DFT results

We ran rev-vdW-DF2 on Pd substituting for one Ta atom at a depth of 4.0 Å in Al-terminated Al3Ta(110) and found that its height of Pd above the clean surface's top atoms is -3.58 Å, its displacement of Pd from the lattice site is 0.39 Å, its distance from Pd to the nearest Al is 2.67 Å, its Bader charge of Pd is -1.71 e and its largest displacement of a host atom is 0.16 Å.

We ran rev-vdW-DF2 on a substitutional Pd atom in the top layer of Rh(100) and found that its height of Pd above the clean surface's top atoms is 0.12 Å, its displacement of Pd from the lattice site is 0.12 Å, its distance from Pd to the nearest Rh is 2.73 Å, its Bader charge of Pd is -0.11 e and its largest displacement of a host atom is 0.04 Å.